First-principles data

Compound; Space group; System; Functional; Remark; Result
AlSb; F4̄3m; knocked-on antimony atom, 4-fold coordinated by Al, 144 atoms in the cell, 0 K, knock-on direction ≈3° from [111] and 68° from an outward bond vector, Al atom 4.6 Å ahead and 2.3 Å off that line, one run with recoil energy 13.1 eV; HSE06 on r2SCAN geometries; not checked against measurements; trajectory's peak potential energy above that of the defect-free crystal 11.75 eV
GaSb; F-43m; recoiling Ga atom, bonded to 4 Sb, 144-atom cell at 0 K, kicked about 3° off [-1-1-1], 68° from pointing at a bonded neighbour, on a line that passes 2.3 Å from the Sb atom 4.5 Å ahead, one trajectory after a recoil of 6.31 eV; r2SCAN molecular dynamics; -; "excess potential energy over the defect-free crystal at t = 5.19 fs 0.15 eV; excess potential energy over the defect-free crystal at t = 7.91 fs 0.30 eV; excess potential energy over the defect-free crystal at t = 13.47 fs 0.68 eV; excess potential energy over the defect-free crystal at t = 19.22 fs 1.05 eV; excess potential energy over the defect-free crystal at t = 28.25 fs 1.54 eV; excess potential energy over the defect-free crystal at t = 41.08 fs 2.15 eV"
Sb₂Te₃; -; knocked-on tellurium atom, tetradymite structure, PKA bonded to 3 Sb, 140-atom supercell at 0 K, r2SCAN+rVV10 lattice constants, recoil direction [-0.48 1 -0.52 -0.01], 46° off the nearest bond direction, impact parameter 0.2 Å to the Te atom 4.3 Å ahead, single trajectory at a PKA energy of 14.3 eV; DFT-r2SCAN; not checked against measurements; trajectory's peak potential energy above that of the defect-free crystal 9.96 eV
HfO₂; -; knocked-on oxygen atom, monoclinic baddeleyite lattice (a < b < c, β = 99°), single 27.1 eV recoil of an atom with 3-fold Hf coordination, simulation box of 192 atoms at 0 K, initial velocity roughly 3° from [100] and 34° from the vector to a bonded neighbor, along a line passing 1.1 Å from the O atom 2.8 Å in front; r2SCAN molecular dynamics; -; "excess potential energy over the defect-free crystal at t = 313.71 fs 13.05 eV; excess potential energy over the defect-free crystal at t = 467.46 fs 10.67 eV"
GaP; F4̄3m; knocked-on phosphorus atom, primary knock-on atom with 4 bonds to Ga, initial kinetic energy 20.6 eV, directed along [-0.08 -1 -0.75], 33° from head-on with a bonded neighbor, aimed 0.6 Å wide of the P atom 3.8 Å ahead, one 144-atom simulation at 0 K; r2SCAN molecular dynamics; -; "excess potential energy over the defect-free crystal at t = 435.67 fs 12.77 eV; excess potential energy over the defect-free crystal at t = 654.67 fs 11.95 eV; excess potential energy over the defect-free crystal at t = 977.89 fs 10.37 eV"
AlAs; F4̄3m; knocked-on aluminum atom, primary knock-on atom with 4 bonds to As, initial kinetic energy 17.2 eV, directed along [1 1 0.17], 28° from head-on with a bonded neighbor, aimed 0.5 Å wide of the Al atom 4.0 Å ahead, one 144-atom simulation at 0 K; DFT-r2SCAN; not checked against measurements; trajectory's peak potential energy above that of the defect-free crystal 13.60 eV
ordered In₀.₅Ga₀.₅As; -; knocked-on gallium atom, CuAu-ordered zinc blende, PKA bonded to 4 As, 144-atom supercell, 0 K, recoil ≈3° off [111], 5° from the nearest bond direction, impact parameter 0.2 Å to the As atom 2.5 Å ahead, single trajectory at E_PKA = 13.1 eV; r2SCAN molecular dynamics; -; "excess potential energy over the defect-free crystal at t = 654.39 fs 7.80 eV; excess potential energy over the defect-free crystal at t = 976.89 fs 5.88 eV"
WS2; -; recoiling W atom, 2H polytype, bonded to 6 S, 150-atom cell at 0 K, at r2SCAN+rVV10's lattice, kicked along [-1 0.73 0.27 -0.02], 55° from pointing at a bonded neighbour, on a line that passes 0.8 Å from the W atom 3.1 Å ahead, one trajectory after a recoil of 51.4 eV; HSE06 on r2SCAN geometries; not checked against measurements; trajectory's peak potential energy above that of the defect-free crystal 40.45 eV